Sb<sub>4</sub>TeS<sub>5</sub> (Pmn2<sub>1</sub>), carriers: electrons; HSE06; effective mass m* of electrons along the axis of smallest mass from the HSE06 hybrid functional 0.24 m_0; m<sub>e</sub>* (HSE06, heaviest direction) 3.93 m_0; assured conduction-band density of states effective mass at the HSE06 level 1.23 m_0; electron complexity factor (HSE06) 3; assured electron complexity factor (HSE06) 3; smallest HSE06 direct gap between the first and second conduction bands near the band edge 0.00 eV
GeSi11C12 (P-4m2), carriers: electrons; HSE06; effective mass m* of electrons along the axis of smallest mass from the HSE06 hybrid functional 0.25 m_0; m<sub>e</sub>* (HSE06, heaviest direction) 0.98 m_0; assured conduction-band density of states effective mass at the HSE06 level 0.43 m_0; electron complexity factor (HSE06) 1.9; assured electron complexity factor (HSE06) 1.4; smallest HSE06 direct gap between the first and second conduction bands near the band edge 0.00 eV
alpha-zinc phosphide (P4<sub>2</sub>/nmc), carriers: both; HSE06; effective mass m* of electrons along the axis of smallest mass from the HSE06 hybrid functional 0.21 m_0; m<sub>e</sub>* (HSE06, heaviest direction) 0.28 m_0; HSE06 electron DOS mass 0.22 m_0; assured conduction-band density of states effective mass at the HSE06 level 0.22 m_0; electron complexity factor (HSE06) 0.9; assured electron complexity factor (HSE06) 0.9
HgZnBe2Te4 (Pmm2), carriers: both; HSE06; effective mass m* of electrons along the axis of smallest mass from the HSE06 hybrid functional 0.23 m_0; m<sub>e</sub>* (HSE06, heaviest direction) 0.23 m_0; assured conduction-band density of states effective mass at the HSE06 level 0.17 m_0; electron complexity factor (HSE06) 1; assured electron complexity factor (HSE06) 0.9; smallest HSE06 direct gap between the first and second conduction bands near the band edge 0.37 eV